DFT results

Crystal, Symmetry, Case, lab value, Functional, Result
Ni6SbN2, P-31m, -, -, r²SCAN+rVV10, volume 12 Å³/atom
CaTl2P2, P63/mmc, -, -, HSE06, theoretical band gap 0.0 eV
Sr2Nb2O7, Cmc21, -, density 5.1 g/cm³ (X-ray density), r2SCAN, density 5.15 g/cm³; energy above competing phases -9 meV/atom; cohesive energy 6.50 eV/atom
Fe2Cr3O8, C2/m, -, -, HSE06, largest atomic moment 3.77 μB; magnetisation 0.16 T; lead of parallel spins over the best other order -87 meV per magnetic atom
Cs2Ag2TiTe4, P42/mcm, spin polarization neglected, -, PBE, density 5.15 g/cm³; cohesive energy 3.13 eV/atom
RaBaHf2O6, P4/mmm, -, -, r2SCAN, magnetic moment 0.0 μB/atom
NaMn3O6, Cmcm, "metal: Na, role: cathode, start: crystal", -, r2SCAN, capacity for Na down to 1.5 V 189 mAh/g; change of volume with Na down to 1.5 V 6 %
calcium uranate, Cmmm, spin polarization neglected, CaUO4 (R-3m): density 7.45 g/cm³, r2SCAN, density 6.41 g/cm³; cohesive energy 6.56 eV/atom
BaI8, C2/m, -, -, PBE, volume 128 Å³/atom
Cr2O5, C2/c, element: Li, -, r²SCAN+U, mean voltage of filling it with Li 3.91 V; capacity on filling it with Li 71 mAh/g
TlYSe2, R-3m, -, -, HSEsol, volume 28 Å³/atom
Mn2Rh4Se3S5, Pm, -, -, r2SCAN, formation energy -0.7 eV/atom